HSE06+BSE run on MgGaAlSeS2Te (space group P1) finished: n_BSE(589 nm) = 2.712
G0W0+BSE run on GeSiO4 (space group Pmmm) finished: n_BSE(589 nm) = 1.791